## quartz-type beryllium fluoride in P3₁21, #152, Li at the Be position (Li_Be), Li doping level: 5.56%
WC results
net spin magnetization integrated over the cell: 1 μB
largest single-site spin moment (m_max): 0.140 μB

## ZrTiP₂Cl₂, Bi at the Ti position (Bi_Ti) in a sheet, 1/6 substitution
r²SCAN+D3(BJ) results
net spin magnetization integrated over the cell: 1 μB
largest single-site spin moment (m_max): 0.090 μB

## CaCdF₄ in Pmmn, #59, Ag at the Ca position (Ag_Ca), 1/4 substitution
DFT-PBE results
net spin magnetization integrated over the cell: 1 μB
largest single-site spin moment (m_max): 0.567 μB

## In₂PO₅ in P1̄, #2, N at the O position (N_O) (site 1 of 5), 1/20 substitution
revPBE+D3(BJ) results
net spin magnetization integrated over the cell: 1 μB
largest single-site spin moment (m_max): 0.560 μB

## rutile zinc fluoride in P4₂/mnm, #136, neutral Zn monovacancy (V_Zn), 24-atom host supercell
DFT-PBE results
net spin magnetization integrated over the cell: 1.986 μB
largest single-site spin moment (m_max): 0.182 μB

## Sn₃Ge₃N₈ in R3, #146, neutral Ge monovacancy (V_Ge), 28-atom host supercell
DFT-PBE results
remark: doubtful: the moment doesn't fit the electron count, so bands are partly filled on this k-mesh
net spin magnetization integrated over the cell: 2.79 μB
largest single-site spin moment (m_max): 0.469 μB

## GaAlPAs in P3m1, #156, neutral As self-interstitial (Asᵢ), 36-atom host supercell
WC results
remark: doubtful
net spin magnetization integrated over the cell: 0.181 μB
largest single-site spin moment (m_max): 0.029 μB

## Cu₂InGaO₄ in P3̄m1, #164, Pb at the In position (Pb_In), 1/4 substitution
DFT-HSE06 results
remark: doubtful
net spin magnetization integrated over the cell: 0.500 μB
largest single-site spin moment (m_max): 0.128 μB